Relaxed structures from a DFT study of Ir on Si's site at the 30° Shockley partial in Si (Fd-3m)

They can include metastable forms and reference structures, such as a clean host or a free molecule. Learned potentials proposed many of the starting structures, and made any amorphous part.

The defect in the dipole's cell (IrSi575, charge -1), relaxed in r2SCAN:
576
Lattice="20.5541 -18.8822 0.9265 19.5229 18.8822 -0.7957 0 0 15.3992" pbc="T T T"
Si 11.989 9.037 -0.313
Si 27.568 9.817 -0.274
Si 25.391 6.654 -0.182
Si 25.365 9.006 -0.189
Si 14.23 9.814 -0.199
Si 14.252 12.182 -0.181
Si 16.553 3.532 -0.081
Si 23.236 3.52 -0.07
Si 16.5 5.888 -0.148
Si 23.178 5.873 -0.124
Si 18.727 6.665 -0.121
Si 18.706 9.022 -0.137
Si 20.931 9.803 -0.135
Si 20.938 12.16 -0.107
Si 23.158 12.945 -0.135
Si 16.496 12.955 -0.117
Si 23.193 15.302 -0.069
Si 21.025 2.736 -0.041
Si 16.552 15.315 -0.047
Si 18.796 16.105 -0.021
Si 12.381 -0.411 0.142
Si 18.922 -0.399 0.088
Si 25.593 -0.417 0.104
Si 14.553 0.39 0.072
Si 21.131 0.382 0.07
Si 19.049 -2.753 0.187
Si 12.422 -2.78 0.267
Si 25.735 -2.763 0.282
Si 28.086 -6.655 0.416
Si 10.287 -6.038 0.432
Si 10.284 -3.729 0.435
Si 30.289 -3.416 0.443
Si 30.313 -5.814 0.515
Si 8.048 -6.732 0.55
Si 5.876 -2.774 0.667
Si 32.572 -2.72 0.828
Si 5.953 -0.393 0.845
Si 3.789 0.409 0.935
Si 39.54 -0.408 1.056
Si 37.345 0.395 1.1
Si 4.063 2.764 1.16
Si 6.332 3.531 1.243
Si 32.794 -0.377 1.258
Si 6.376 5.896 1.321
Si 33.103 3.599 1.417
Si 33.127 5.938 1.467
Si 8.626 6.651 1.523
Si 30.894 2.853 1.623
Si 28.701 6.696 1.586
Si 28.687 9.039 1.619
Si 10.874 9.848 1.585
Si 9.187 -0.625 1.717
Si 10.951 2.695 1.683
Si 13.136 5.882 1.685
Si 26.51 5.863 1.725
Si 15.356 9.031 1.738
Si 24.255 9.793 1.744
Si 13.175 3.518 1.766
Si 26.562 3.501 1.759
Si 19.844 5.878 1.813
Si 15.368 6.669 1.762
Si 22.063 6.659 1.8
Si 22.038 9.012 1.786
Si 17.589 9.809 1.784
Si 24.254 12.143 1.771
Si 17.605 12.169 1.81
Si 19.835 12.951 1.827
Si 17.682 2.743 1.868
Si 24.352 2.734 1.859
Si 19.9 3.523 1.872
Si 19.885 15.309 1.896
Si 22.111 16.104 1.88
Si 15.599 -0.4 2.046
Si 22.251 -0.406 2.007
Si 28.786 -0.397 1.993
Si 11.247 0.368 2.039
Si 17.805 0.39 2.01
Si 24.446 0.381 1.987
Si 17.959 -16.118 2.084
Si 20.185 -15.322 2.072
Si 20.236 -12.965 2.146
Si 20.172 -3.539 2.124
Si 15.725 -2.755 2.132
Si 22.387 -2.758 2.135
Si 15.815 -12.163 2.196
Si 22.466 -12.18 2.167
Si 15.818 -9.814 2.225
Si 22.484 -9.821 2.199
Si 18.033 -9.03 2.191
Si 18.012 -6.677 2.182
Si 24.705 -6.681 2.233
Si 13.568 -5.909 2.241
Si 20.228 -5.894 2.176
Si 13.527 -3.555 2.193
Si 26.897 -3.532 2.242
Si 11.385 -9.073 2.34
Si 24.716 -9.042 2.25
Si 26.936 -5.893 2.316
Si 9.169 -2.885 2.326
Si 29.123 -2.713 2.335
Si 30.859 0.598 2.257
Si 29.2 -9.849 2.409
Si 11.373 -6.733 2.366
Si 31.444 -6.65 2.469
Si 6.941 -5.958 2.493
Si 6.96 -3.619 2.542
Si 33.695 -5.901 2.663
Si 33.735 -3.535 2.729
Si 7.256 0.365 2.696
Si 36.006 -2.774 2.812
Si 2.717 -0.408 2.851
Si 0.526 0.397 2.898
Si 36.28 -0.418 3.022
Si 34.111 0.382 3.101
Si 7.477 2.706 3.151
Si 34.194 2.761 3.29
Si 32.024 6.712 3.412
Si 9.748 3.434 3.539
Si 29.788 3.708 3.515
Si 9.752 5.827 3.482
Si 29.784 6.018 3.528
Si 11.991 9.034 3.539
Si 11.988 6.652 3.583
Si 27.581 9.807 3.57
Si 14.319 2.738 3.734
Si 27.649 2.761 3.71
Si 16.496 5.884 3.704
Si 23.183 5.878 3.724
Si 18.723 6.663 3.731
Si 25.397 6.66 3.657
Si 18.706 9.021 3.712
Si 25.37 9.013 3.655
Si 14.23 9.815 3.652
Si 20.931 9.804 3.715
Si 14.25 12.184 3.674
Si 20.944 12.162 3.741
Si 23.167 12.947 3.713
Si 16.494 12.954 3.739
Si 21.028 2.739 3.808
Si 16.547 3.525 3.773
Si 23.237 3.525 3.779
Si 16.546 15.313 3.811
Si 23.214 15.306 3.776
Si 18.787 16.104 3.835
Si 18.946 -0.397 3.935
Si 25.517 -0.402 3.947
Si 21.145 0.386 3.922
Si 27.69 0.397 3.882
Si 21.274 -16.117 3.989
Si 16.879 -15.317 4.032
Si 23.516 -15.322 4.018
Si 19.053 -2.751 4.038
Si 12.229 -0.428 4.05
Si 14.443 0.388 3.956
Si 16.914 -12.96 4.102
Si 23.575 -12.963 4.095
Si 19.134 -12.174 4.08
Si 19.143 -9.817 4.113
Si 21.367 -9.034 4.121
Si 21.348 -6.678 4.11
Si 16.9 -5.893 4.108
Si 23.574 -5.899 4.142
Si 16.846 -3.54 4.058
Si 23.522 -3.543 4.081
Si 12.415 -2.775 4.124
Si 25.742 -2.749 4.128
Si 25.817 -12.187 4.164
Si 12.506 -9.838 4.237
Si 25.843 -9.82 4.189
Si 14.71 -9.031 4.16
Si 14.691 -6.682 4.155
Si 28.083 -9.039 4.308
Si 28.091 -6.66 4.265
Si 10.244 -5.917 4.288
Si 10.225 -3.556 4.298
Si 30.341 -3.458 4.308
Si 8.044 -6.729 4.399
Si 30.331 -5.842 4.364
Si 5.917 -2.794 4.51
Si 6.131 -0.431 4.634
Si 32.628 -2.736 4.657
Si 3.922 0.39 4.74
Si 30.931 0.611 4.714
Si 39.498 -0.409 4.943
Si 32.987 -0.402 5.004
Si 37.309 0.396 4.999
Si 4.082 2.755 5
Si 6.345 3.52 5.077
Si 33.134 3.613 5.237
Si 6.385 5.889 5.163
Si 30.932 2.869 5.347
Si 33.139 5.95 5.312
Si 8.63 6.648 5.369
Si 10.875 9.845 5.439
Si 10.923 2.682 5.549
Si 13.125 5.874 5.541
Si 28.691 6.731 5.485
Si 28.684 9.064 5.492
Si 13.159 3.505 5.622
Si 26.54 3.55 5.629
Si 26.497 5.9 5.588
Si 15.362 6.662 5.613
Si 22.066 6.659 5.65
Si 15.354 9.026 5.589
Si 22.038 9.012 5.636
Si 17.589 9.804 5.635
Si 24.255 9.79 5.594
Si 24.25 12.139 5.625
Si 28.993 -0.356 5.71
Si 17.688 2.745 5.717
Si 24.345 2.743 5.715
Si 19.906 3.525 5.724
Si 19.848 5.88 5.663
Si 17.608 12.164 5.66
Si 19.839 12.95 5.675
Si 19.892 15.308 5.741
Si 22.121 16.104 5.721
Si 17.832 0.393 5.843
Si 17.955 -16.117 5.942
Si 20.182 -15.319 5.928
Si 15.634 -0.399 5.858
Si 22.244 -0.402 5.874
Si 24.437 0.39 5.861
Si 20.236 -12.961 5.999
Si 15.825 -12.155 6.042
Si 22.465 -12.173 6.02
Si 22.487 -9.813 6.05
Si 18.038 -9.025 6.043
Si 18.014 -6.672 6.036
Si 20.231 -5.89 6.029
Si 13.534 -3.555 6.043
Si 20.176 -3.536 5.976
Si 15.731 -2.753 5.976
Si 22.392 -2.754 5.988
Si 11.091 0.349 5.99
Si 15.822 -9.806 6.075
Si 24.721 -9.031 6.102
Si 24.716 -6.668 6.082
Si 13.575 -5.908 6.084
Si 26.919 -3.507 6.084
Si 11.387 -9.067 6.166
Si 11.378 -6.731 6.168
Si 26.951 -5.876 6.161
Si 29.157 -2.688 6.154
Si 29.201 -9.851 6.26
Si 31.445 -6.656 6.33
Si 6.936 -5.963 6.348
Si 9.143 -2.875 6.304
Si 6.942 -3.625 6.421
Si 33.692 -5.898 6.52
Si 33.732 -3.531 6.599
Si 7.09 0.394 6.65
Si 35.996 -2.767 6.672
Si 2.778 -0.407 6.652
Si 0.585 0.397 6.713
Si 36.178 -0.403 6.909
Si 9.141 -0.622 6.96
Si 33.982 0.421 6.996
Si 7.448 2.725 7.022
Si 34.165 2.785 7.145
Si 29.844 3.577 7.333
Si 9.745 5.834 7.337
Si 32.03 6.721 7.259
Si 9.732 3.444 7.396
Si 29.824 5.927 7.362
Si 11.982 6.657 7.437
Si 11.988 9.04 7.395
Si 27.567 9.824 7.427
Si 27.663 2.772 7.541
Si 25.386 6.668 7.522
Si 25.363 9.016 7.512
Si 14.231 9.814 7.502
Si 14.253 12.181 7.524
Si 27.849 0.427 7.627
Si 14.332 2.739 7.581
Si 16.553 3.533 7.622
Si 23.237 3.524 7.639
Si 16.501 5.889 7.554
Si 23.178 5.878 7.579
Si 18.728 6.666 7.581
Si 18.707 9.023 7.564
Si 20.932 9.804 7.567
Si 20.938 12.161 7.594
Si 23.159 12.943 7.566
Si 16.497 12.953 7.585
Si 23.193 15.301 7.632
Si 21.027 2.738 7.663
Si 16.555 15.313 7.658
Si 18.799 16.105 7.681
Si 21.289 -16.116 7.833
Si 12.379 -0.41 7.844
Si 18.931 -0.395 7.8
Si 25.643 -0.388 7.752
Si 14.55 0.391 7.776
Si 21.143 0.386 7.792
Si 16.865 -15.316 7.886
Si 23.529 -15.323 7.859
Si 23.581 -12.963 7.939
Si 19.133 -12.172 7.932
Si 16.843 -3.534 7.91
Si 23.54 -3.53 7.929
Si 19.053 -2.749 7.89
Si 16.911 -12.958 7.954
Si 25.823 -12.19 8.008
Si 19.147 -9.814 7.963
Si 25.846 -9.82 8.037
Si 14.708 -9.03 8.01
Si 21.371 -9.029 7.972
Si 14.684 -6.681 8.007
Si 21.359 -6.671 7.959
Si 16.895 -5.889 7.96
Si 23.585 -5.888 7.991
Si 12.421 -2.778 7.967
Si 25.767 -2.738 7.975
Si 12.494 -9.816 8.086
Si 28.09 -6.652 8.117
Si 10.287 -6.036 8.132
Si 10.283 -3.727 8.135
Si 28.084 -9.034 8.157
Si 30.325 -5.825 8.216
Si 30.327 -3.434 8.163
Si 8.047 -6.728 8.25
Si 5.876 -2.776 8.368
Si 32.604 -2.714 8.519
Si 5.95 -0.394 8.547
Si 3.786 0.408 8.637
Si 39.554 -0.409 8.76
Si 37.364 0.396 8.807
Si 32.864 -0.37 8.916
Si 4.063 2.764 8.861
Si 6.331 3.532 8.944
Si 6.377 5.898 9.022
Si 33.122 3.619 9.108
Si 33.139 5.954 9.164
Si 8.626 6.655 9.223
Si 30.907 2.914 9.284
Si 28.703 6.719 9.298
Si 28.688 9.055 9.324
Si 10.869 9.863 9.292
Si 9.185 -0.625 9.417
Si 10.95 2.695 9.384
Si 13.135 5.884 9.387
Si 26.512 5.891 9.433
Si 15.355 9.033 9.441
Si 13.174 3.519 9.467
Si 26.565 3.538 9.483
Si 19.846 5.879 9.515
Si 15.367 6.67 9.463
Si 22.064 6.659 9.505
Si 22.039 9.012 9.488
Si 17.589 9.81 9.486
Si 24.256 9.793 9.45
Si 24.254 12.143 9.474
Si 17.603 12.17 9.514
Si 19.835 12.952 9.528
Si 28.858 -0.341 9.611
Si 17.684 2.744 9.569
Si 24.369 2.739 9.563
Si 19.903 3.524 9.576
Si 19.884 15.31 9.599
Si 22.111 16.104 9.581
Si 15.6 -0.399 9.748
Si 22.322 -0.394 9.711
Si 11.244 0.368 9.74
Si 17.807 0.391 9.715
Si 24.547 0.39 9.698
Si 17.964 -16.116 9.784
Si 20.189 -15.319 9.772
Si 20.24 -12.961 9.847
Si 20.188 -3.529 9.822
Si 15.726 -2.753 9.833
Si 22.408 -2.749 9.836
Si 30.936 0.653 9.795
Si 15.826 -12.151 9.894
Si 22.47 -12.175 9.867
Si 15.825 -9.803 9.924
Si 22.489 -9.814 9.899
Si 18.041 -9.021 9.891
Si 24.722 -9.032 9.95
Si 18.02 -6.668 9.881
Si 24.717 -6.668 9.932
Si 13.57 -5.905 9.941
Si 20.238 -5.885 9.876
Si 13.528 -3.552 9.893
Si 26.921 -3.505 9.942
Si 11.388 -9.065 10.042
Si 26.948 -5.872 10.015
Si 9.168 -2.885 10.027
Si 29.144 -2.665 10.017
Si 29.199 -9.843 10.112
Si 11.375 -6.728 10.067
Si 31.435 -6.629 10.189
Si 6.942 -5.96 10.197
Si 6.96 -3.62 10.244
Si 33.693 -5.895 10.364
Si 33.732 -3.531 10.441
Si 7.255 0.365 10.396
Si 36.005 -2.772 10.515
Si 2.715 -0.408 10.556
Si 0.524 0.398 10.607
Si 36.288 -0.418 10.724
Si 34.123 0.382 10.796
Si 7.477 2.707 10.851
Si 34.191 2.761 10.987
Si 32.032 6.717 11.112
Si 9.747 3.436 11.239
Si 29.804 3.716 11.207
Si 9.752 5.829 11.182
Si 29.796 6.021 11.229
Si 11.987 9.04 11.24
Si 11.986 6.657 11.283
Si 27.583 9.804 11.28
Si 14.319 2.738 11.433
Si 27.68 2.748 11.399
Si 16.495 5.884 11.404
Si 23.189 5.874 11.425
Si 18.723 6.664 11.431
Si 25.402 6.659 11.373
Si 18.706 9.022 11.412
Si 25.372 9.011 11.363
Si 14.228 9.82 11.353
Si 20.931 9.804 11.416
Si 14.245 12.19 11.377
Si 20.944 12.162 11.442
Si 23.167 12.947 11.414
Si 16.49 12.957 11.441
Si 21.037 2.739 11.508
Si 16.546 3.526 11.472
Si 23.248 3.52 11.485
Si 16.539 15.317 11.516
Si 23.214 15.306 11.477
Si 18.782 16.106 11.537
Si 18.967 -0.395 11.628
Si 21.175 0.386 11.615
Si 27.893 0.379 11.624
Si 21.274 -16.116 11.691
Si 16.876 -15.316 11.73
Si 23.516 -15.32 11.719
Si 19.06 -2.749 11.735
Si 12.227 -0.429 11.749
Si 25.661 -0.384 11.677
Si 14.44 0.387 11.654
Si 16.916 -12.959 11.802
Si 23.576 -12.96 11.795
Si 19.135 -12.171 11.78
Si 19.147 -9.814 11.813
Si 21.371 -9.029 11.821
Si 21.357 -6.671 11.809
Si 16.904 -5.89 11.807
Si 23.583 -5.888 11.842
Si 16.851 -3.538 11.756
Si 23.543 -3.53 11.78
Si 12.415 -2.775 11.824
Si 25.765 -2.736 11.838
Si 25.818 -12.182 11.864
Si 12.511 -9.835 11.937
Si 25.845 -9.813 11.889
Si 14.714 -9.027 11.86
Si 14.694 -6.679 11.854
Si 28.084 -9.025 12.009
Si 28.094 -6.642 11.969
Si 10.244 -5.918 11.99
Si 10.224 -3.556 11.998
Si 8.046 -6.731 12.104
Si 30.315 -5.781 12.078
Si 30.3 -3.361 12.05
Si 5.917 -2.794 12.211
Si 30.896 0.581 12.194
Si 6.131 -0.431 12.335
Si 32.611 -2.722 12.359
Si 3.923 0.391 12.442
Si 32.949 -0.388 12.679
Si 39.485 -0.407 12.651
Si 37.29 0.395 12.711
Si 4.082 2.756 12.7
Si 6.345 3.521 12.777
Si 33.118 3.598 12.934
Si 6.385 5.891 12.862
Si 30.929 2.808 13.02
Si 33.135 5.937 13.012
Si 8.63 6.652 13.068
Si 10.87 9.858 13.137
Si 10.923 2.682 13.248
Si 13.126 5.873 13.238
Si 28.701 6.706 13.195
Si 28.689 9.045 13.198
Si 13.159 3.504 13.32
Si 26.569 3.509 13.337
Si 26.51 5.867 13.293
Si 15.361 6.663 13.312
Si 22.067 6.657 13.348
Si 15.353 9.027 13.287
Si 22.039 9.011 13.335
Si 17.588 9.805 13.333
Si 24.256 9.789 13.297
Si 24.25 12.139 13.327
Si 17.689 2.744 13.414
Si 24.362 2.731 13.416
Si 19.906 3.524 13.42
Si 19.848 5.878 13.361
Si 17.607 12.165 13.358
Si 19.838 12.951 13.374
Si 19.891 15.309 13.44
Si 22.12 16.106 13.421
Ir 29.119 -0.221 13.482
Si 17.833 0.391 13.531
Si 17.947 -16.117 13.643
Si 20.176 -15.319 13.628
Si 15.635 -0.4 13.551
Si 22.274 -0.403 13.565
Si 24.481 0.378 13.558
Si 20.234 -12.961 13.699
Si 15.82 -12.16 13.741
Si 22.464 -12.173 13.719
Si 22.487 -9.812 13.749
Si 18.036 -9.027 13.742
Si 18.014 -6.674 13.735
Si 20.231 -5.891 13.727
Si 13.534 -3.557 13.742
Si 20.179 -3.536 13.673
Si 15.731 -2.755 13.673
Si 22.396 -2.756 13.683
Si 11.091 0.349 13.689
Si 15.821 -9.811 13.775
Si 24.721 -9.028 13.801
Si 24.719 -6.663 13.783
Si 13.575 -5.91 13.784
Si 26.925 -3.49 13.798
Si 11.387 -9.074 13.867
Si 11.378 -6.736 13.868
Si 26.952 -5.862 13.865
Si 29.092 -2.498 13.881
Si 29.2 -9.846 13.958
Si 31.432 -6.637 14.027
Si 9.143 -2.875 14.004
Si 6.936 -5.963 14.05
Si 6.943 -3.625 14.122
Si 33.682 -5.89 14.222
Si 33.714 -3.522 14.301
Si 7.093 0.394 14.349
Si 35.979 -2.763 14.374
Si 2.775 -0.406 14.352
Si 0.581 0.397 14.414
Si 36.122 -0.396 14.615
Si 9.142 -0.622 14.66
Si 33.904 0.423 14.707
Si 7.448 2.725 14.721
Si 34.148 2.781 14.848
Si 29.84 3.484 15.034
Si 9.745 5.833 15.035
Si 32.019 6.697 14.958
Si 9.732 3.444 15.095
Si 29.826 5.858 15.066
Si 11.983 6.655 15.133
Si 27.669 2.646 15.236
Si 27.822 0.25 15.347
Si 14.332 2.738 15.278
Si 21.286 -16.116 15.532
Si 16.852 -15.322 15.587
Si 23.527 -15.324 15.558
Si 23.58 -12.964 15.638
Si 19.126 -12.178 15.632
Si 16.84 -3.539 15.608
Si 23.518 -3.549 15.632
Si 16.904 -12.965 15.654
Si 25.822 -12.191 15.707
Si 19.141 -9.821 15.663
Si 25.844 -9.822 15.735
Si 14.702 -9.041 15.71
Si 21.365 -9.037 15.671
Si 14.68 -6.689 15.706
Si 21.349 -6.682 15.658
Si 16.891 -5.894 15.658
Si 23.573 -5.902 15.691
Si 12.488 -9.835 15.786
Si 28.082 -9.036 15.856
